{"compound": "Al₆CuPt₂", "space_group": "P-3m1, trigonal", "method": "DFT-PBE", "remark": "without LO-TO splitting", "top zone-centre optical mode [cm^-1]": 290}
{"compound": "MgCdZnO3", "space_group": "P3m1", "method": "MACE-MPA-0 (machine-learned potential)", "remark": "without LO-TO splitting", "top zone-centre optical mode [cm^-1]": 563}